Computed values

Within DFT-LDA, ZnCd2MgO4 [R3m, #160] (under +5.4% shear between [0001] and [11-20]) is found to have a ΔE vs. the undeformed cell of 1.882 meV per atom and a shear component of the stress tensor of 0.823 GPa.
Within r²SCAN-L, zircon (ZrSiO4) (biaxially strained by -1% in the (110) plane) is found to have a ΔE vs. the undeformed cell of 2.497 meV per atom and a mean biaxial stress (tension positive) of -3.276 GPa.
Within r2SCAN meta-GGA, In2S3 [Imm2, #44] (uniaxial [100] strain of +2%, laterally clamped) is found to have a ΔE vs. the undeformed cell of 2.287 meV per atom and a stress along the uniaxial loading direction (positive for tension) of 1.429 GPa.
Within DFT (PBEsol), CdSiF6 [R-3, #148] (biaxially strained by +1% in the (10-10) plane) is found to have a ΔE vs. the undeformed cell of 0.489 meV per atom and a mean biaxial stress (tension positive) of 0.613 GPa.
Within PBEsol+D3(BJ), AgCs5Cl4 [I4/mmm, #139] (uniaxial [001] strain of +1.6%, laterally clamped) is found to have a ΔE vs. the undeformed cell of 1.025 meV per atom and a stress along the uniaxial loading direction (positive for tension) of 0.560 GPa.
Within optB88-vdW, rock-salt BaO [Fm-3m] (+1.2% biaxial strain in the (001) plane) is found to have a ΔE vs. the undeformed cell of 2.718 meV per atom and a mean biaxial stress (tension positive) of 1.700 GPa.
galena (PbS) [Fm-3m, #225] (ε_[110] = +1%, uniaxial) was studied in DFT (PBEsol), where its ΔE vs. the undeformed cell equals 0.447 meV per atom and its stress along the uniaxial loading direction (positive for tension) equals 0.636 GPa.
NiMn2Cr [P4/mmm, #123] (ε_[100] = +1.5%, uniaxial) was studied in MEAM (force field), where its ΔE vs. the undeformed cell equals -0.280 meV per atom and its stress along the uniaxial loading direction (positive for tension) equals -0.573 GPa.
Mg6TiO8 [Fm-3m] (+1.5% uniaxial strain along [001]) was studied in DFT (PBEsol), where its ΔE vs. the undeformed cell equals 1.285 meV per atom and its stress along the uniaxial loading direction (positive for tension) equals 2.889 GPa.
Within r2SCAN meta-GGA, hexagonal GaInO3 [P6_3/mmc, #194] (under +0.75% shear between [0001] and [11-20]) is found to have a ΔE vs. the undeformed cell of 0.205 meV per atom and a shear component of the stress tensor of 0.763 GPa.
Within SevenNet-0 (machine-learned potential), CoV3Hf2 [R-3m, #166] (uniaxial [11-20] strain of +2%, laterally clamped) is found to have a ΔE vs. the undeformed cell of 3.677 meV per atom and a stress along the uniaxial loading direction (positive for tension) of 3.661 GPa.
GaBNAs [P-6m2, #187] (biaxially strained by +0.5% in the (0001) plane) was studied in rev-vdW-DF2, where its ΔE vs. the undeformed cell equals 1.060 meV per atom and its mean biaxial stress (tension positive) equals 2.420 GPa.
BiAgOTe [P4/nmm, #129] (under +0.75% shear between [001] and [110]) was studied in r2SCAN meta-GGA, where its ΔE vs. the undeformed cell equals 0.076 meV per atom and its shear component of the stress tensor equals 0.177 GPa.
Within rSCAN, CsRbLi2I4 [Imm2] (+2% biaxial strain in the (100) plane) is found to have a ΔE vs. the undeformed cell of 2.261 meV per atom and a mean biaxial stress (tension positive) of 0.434 GPa.
SnAgSb [F-43m, #216] (ε_[001] = +1.5%, uniaxial) was studied in HISS+SOC, where its ΔE vs. the undeformed cell equals 0.905 meV per atom and its stress along the uniaxial loading direction (positive for tension) equals 0.722 GPa.
Within r2SCAN meta-GGA, NiTiGe [Pnma, #62] (biaxially strained by -0.75% in the (001) plane) is found to have a ΔE vs. the undeformed cell of 1.453 meV per atom and a mean biaxial stress (tension positive) of -2.289 GPa.